Compound  Symmetry  Case  Theory  Strain enthalpy (at 1% tensile strain) [meV/atom]  Strain enthalpy (at 2.5% tensile strain) [meV/atom]  Strain enthalpy (at 5% tensile strain) [meV/atom]  Strain enthalpy (at 7.5% tensile strain) [meV/atom]  Strain enthalpy (at 10% tensile strain) [meV/atom]  Strain enthalpy (at 12.5% tensile strain) [meV/atom]
Al3Sc  Pm-3m  L12 structure, under a constant hydrostatic tension of 2 GPa, in tension along [111], other stresses relaxed, stress and strain counted from the hydrostatic state  DFT-r2SCAN  1.0  5.8  21.5  44.7  73.8  107.5